nonpolar layered hexagonal Al0.75Sc0.25N with its layers held flat and silicon substituting for 8.33% of the cations and carbon for 8.33% of the anions, σ = 0, single SQS configuration, Al32Sc12Si4C4N44
functional: r2SCAN
remark: not checked against measurements
ΔE relative to wurtzite: 177.8 meV per formula unit

the product complex of the gas-phase abstraction Pt(CH3)3Cp + O → Pt(CH2)(CH3)2Cp + OH, triplet
functional: PW6B95-D3(BJ)//ωB97X-D3(BJ)
remark: not checked against measurements
enthalpy relative to the separated reactants at 298 K: -41.1 kJ/mol